Computed values

formula; symmetry; system; functional; remark; result; lab value
(110) BeO₂Zn surface; I4̄2d, #122; 7.5 Å thin film; CHGNet 0.3.0 (machine-learned potential); -; surface energy 0.81 J/m²; -
(112̄0) As₂BeSn surface; R3m, #160; 7.9 Å thin film; DFT-LDA; -; ionization energy 5.07 eV; -
NbS₄Se₄TiW₂; P6̄m2, #187; -; DFT-LDA; -; density of states within about 0.4 eV of the Fermi level 0.436 states/eV per atom; -
(100) InN₃ScY surface; C2/m, #12; 14.7 Å thin film; r2SCAN meta-GGA; -; ionization energy 3.23 eV; -
AsIn₄P₂Sb; Pm, #6; neutral antisite P on the As sublattice (PAs), supercell of 32 atoms; DFT (PBEsol); -; "mean outward shift of the defect site's first shell of neighbours -0.064 Å; largest shift of a host atom 0.070 Å"; -
ordered Ge₀.₅Si₀.₅C; P6̄m2, #187; Bi at the Ge position (BiGe), 1 out of 9; PBEsol+D3(BJ); -; "net spin moment of the cell 0.968 μB; largest spin moment on one atom 0.082 μB"; -
CoFe; P21/m; (010) surface, 9.9 Å film; PET-OMat-S (machine-learned potential); -; surface energy 2.34 J/m²; -
(112̄0) HgSSeZn surface; P3m1, #156; 6.0 Å thin film; DFT (PBEsol); -; "mean distance to the nearest neighbour 2.377 Å; distance between the film's outermost nuclei 4.679 Å; shortest distance between two atoms 2.265 Å"; -
(010) IrO₅W surface; Amm2, #38; 9.8 Å thin film; PET-OMat-S (machine-learned potential); -; surface energy 0.70 J/m²; -
Cd₂S₃SeZn₂; Fmm2, #42; -; DFT (PBE); -; "density 4.622 g/cm³; mean distance to the nearest neighbour 2.438 Å; lattice constant a 8.071 Å; lattice constant b 8.125 Å; lattice constant c 11.63 Å; mean distance from S to its 4 nearest neighbours 2.472 Å"; -
(101̄0) ClHLi₂ surface; R3̄m, #166; 5.8 Å thin film; PBE+D3(BJ); -; electron affinity 1.28 eV; -
(100) ordered Sc₀.₈Al₀.₂N surface; C2/m, #12; 18.2 Å thin film; DFT (PBE); -; surface energy 3.32 J/m²; -
Nb₃S₄Se₄Ta; P3m1, #156; neutral Nb-site vacancy (VNb) (site 1 of 3), vs. pure elements, 36 atoms/cell; r2SCAN+D3(BJ); -; formation energy 5.51 eV; -
Al₂O₈TaV; Cm, #8; neutral O-site vacancy (v_O) (site 5 of 8), supercell of 36 atoms; DFT (PBEsol); doubtful; largest spin moment on one atom 0.630 μB; -
YBi2SbS6; Cm; -; PET-OMAD-S+D3(BJ) (machine-learned potential); -; lowest optical phonon at the zone centre (negative if imaginary) 50.64 cm⁻¹; -
(110) Heusler MnNi₂Sb surface; Fm3̄m, #225; 6.3 Å thin film; PET-OMat-S (machine-learned potential); -; surface energy 0.97 J/m²; -
wulfenite (PbMoO4); I41/a; (001) surface, 6.0 Å film; DFT (PBE); -; ionization energy 7.10 eV; -
zirconium nitride; -; slab cut parallel to the (101̄0) plane, roughly 8 Å in thickness, outermost Zr sites occupied by Ta; rev-vdW-DF2; -; density of states within about 0.2 eV of the Fermi level 0.302 states/eV per atom; -
SiGe; Imm2; -; PET-MAD-S 1.6 (machine-learned potential); -; volume 21.4 Å³ per atom; -
C₂Hf₅N₄Nb; P3̄m1, #164; Zr at the Hf position (ZrHf) (site 1 of 3), 20% Zr doping; DFT (PBEsol); -; density of states within about 0.4 eV of the Fermi level 0.296 states/eV per atom; -
GeBi2Te4; R-3m; sheet, 2 layers; rev-vdW-DF2; -; ionization energy 5.04 eV; -
ferroelectric LiTaO3; R3c; -; PBE0; -; theoretical band gap 6.00 eV; band gap = 4.7 eV
δ′-NbN; P63/mmc; (10-10) surface, 7.8 Å film; r2SCAN+rVV10; -; surface energy 2.75 J/m²; -
ordered Sr₀.₅Ca₀.₅Te; P4/mmm, #123; -; HSE06@PBE; -; theoretical band gap 2.49 eV; -